Computed values

According to RPBE//r2SCAN+rVV10, the reaction Hf* + 4 F* + NH3(g) → Hf vacancy + HfF3(NH2)(g) + HF(g) at a top Hf atom (originally bonded to 6 F; already out on the surface, 6.3 Å from its lattice site) on fluorinated m-HfO₂(-111) with 18.3 F/nm² (restructured surface, 1.31 nm² supercell) (remark: r2SCAN+rVV10 missed its lab check on which materials etch; the surface has many rebuilt forms, and lower ones may exist; the surface is metastable, as it has a lower form) has a net reaction energy per atom removed of 2.09 eV.